First-principles data

Q: What does DD-PBE0 on HSE06 geometries give for Mn on Ga's site next to Sn on Ga's site in wurtzite GaN (space group P63mc) (charge 0, spin 5/2, about C1 symmetry)?
A: The net unpaired spin on all gallium atoms combined is 0.11 electrons, the net unpaired spin on all manganese atoms combined is 4.52 electrons, the net unpaired spin on all nitrogen atoms combined is 0.36 electrons and the net unpaired spin on all tin atoms combined is 0.01 electrons.

Task: estimate the r2SCAN on HSE06 geometries result for the Re_Ga defect in InGaZnO₄ (space group P2/m, no. 10) (Ga/Zn row ordering, q = +2, S = 1, near-Cs symmetry).
Answer: net unpaired spin on all gallium atoms combined 0.01 electrons, net unpaired spin on all indium atoms combined 0.02 electrons, net unpaired spin on all oxygen atoms combined 0.57 electrons, net unpaired spin on all rhenium atoms combined 1.39 electrons and net unpaired spin on all zinc atoms combined 0.01 electrons

Q: What does HSE06 give for Hf_Ga-Zn_Ga in monoclinic Ga₂O₃ (q = +1, S = 1/2, 4-fold and 6-fold coordinated Ga sites with mean O–Ga distances of 1.84 and 2.00 Å, approximate C1 symmetry)?
A: The net unpaired spin on all gallium atoms combined is -0.02 electrons, the net unpaired spin on all hafnium atoms combined is 0.00 electrons, the net unpaired spin on all oxygen atoms combined is 1.02 electrons and the net unpaired spin on all zinc atoms combined is 0.00 electrons.

Task: estimate the r2SCAN on HSE06 geometries result for Ga on Mg's site next to a vacancy of Mg in MgO (space group Fm-3m) (charge +2, spin 3/2, about C2v symmetry).
Answer: net unpaired spin on all gallium atoms combined 0.00 electrons, net unpaired spin on all magnesium atoms combined -0.07 electrons and net unpaired spin on all oxygen atoms combined 3.07 electrons